Calculated properties

ωB97M-V//ωB97X-D3(BJ) gives gaseous NbF4(OH2) (name: aquatetrafluoroniobium) (remark: not checked against measurements) an AIE of 7.37 eV.

r2SCAN+rVV10 predicts that Fe-doped Pbcn HfO2 (12.5 cat.% Fe) with compensating O vacancies on 3.12% of O sites (stress-free, Hf28Fe4O62 SQS supercell, one configuration) has an ECN(Fe) of 5.0, a d_mean(Fe), bond length of 1.974 angstrom, an ECN(Hf) of 5.7, a d_mean(Hf), bond length of 2.075 angstrom, an ECN(O) of 2.9 and a d_mean(O), bond length of 2.064 angstrom.

PBEsol predicts that tetragonal (P42/nmc) ZrO2 with Ce on 9.38% of the cation sites (stress-free, one quasi-random Zr29Ce3O64 cell) (remark: not checked against measurements) has a ⟨ε∞⟩ of 5.83.

ωB97M-V//ωB97X-D3(BJ) predicts that the gas-phase dissociation Si(OMe)3(OPh) → Si(OMe)2(OPh) + OCH3 (remark: not checked against measurements) has a bond dissociation energy D_0 of 5.36 eV.

PBEsol predicts that Al at the Σ11 (332)[1-10] symmetric tilt grain boundary in fcc Cu (one solute atom per 1.20 nm²) (remark: only its sign in r2SCAN was checked against measurements) has a Rice-Wang change in work of separation per solute atom, solute left in its as-cleaved position (negative if embrittling) of -0.01 eV.

LDA gives polar Pca2₁ HfO2 containing Y on 6.25% of cation sites together with compensating O-site vacancies on 1.56% of O sites ((001) film, -1% biaxial strain, Hf30Y2O63 SQS cell, single domain, axis 1 = long axis, axis 3 ∥ P (fluorite reference)) (remark: not checked against measurements) a C11 of 436 GPa, a C22 of 405 GPa, a C33 of 410 GPa, a C23 of 146 GPa, a C13 of 147 GPa and a C12 of 190 GPa.

transition-state theory on PBE0-D3(BJ) on r2SCAN+rVV10 geometries predicts that one Kr atom in phosphosilicate glass with one P to eight Si (modelled as Si32P4O74) (remark: not checked against measurements; the glass is a bond-switching model; uncertain by an order of magnitude or more; a real film may be far more permeable; in some cells the gas only turns or shifts at the saddle, or counted from a lower form of the glass) has a base-10 logarithm of the dilute-gas permeability P in mol/(m s Pa) at 25 °C, median across 5 cells of -40.5, a base-10 logarithm of the dilute-gas permeability P in mol/(m s Pa) at 200 °C, median across 5 cells of -30.8, a base-10 logarithm of the dilute-gas permeability P in mol/(m s Pa) at 400 °C, median across 5 cells of -25.8 and a base-10 logarithm of the dilute-gas permeability P in mol/(m s Pa) at 900 °C, median across 5 cells of -20.9.

HSE06 on r2SCAN geometries gives a Zn atom (bonded to 4 O; 2.21 Å from the defect) at an O vacancy (charge +2; the missing O was bonded to 1 In and 2 Zn; nearest metals Zn at 2.2 Å, In at 2.4 Å, Zn at 3.0 Å, Ga at 3.1 Å and Ga at 3.2 Å) in low-density amorphous InGaZnO4 (5.24 g/cm³) (remark: such values missed their lab check; a learned potential made the glass) a ⁶⁷Zn NMR quadrupolar coupling parameter C_Q of 31.1 MHz.